First-principles data

| formula | symmetry | case | theory | E_form [eV/atom] |
|---|---|---|---|---|
| half-Heusler TiFeSb | - | spin-paired calculation | r²SCAN | -0.21 |
| tetragonal TlCu4Se3 | P4/mmm, #123 | - | GGA-PBEsol | -0.16 |
| trigonal Ni7MnO16 | P-3m1, #164 | - | r²SCAN+U+rVV10 | -0.80 |
| Ba3Rh(CN)3 | P63/m | - | r²SCAN+rVV10 | -0.76 |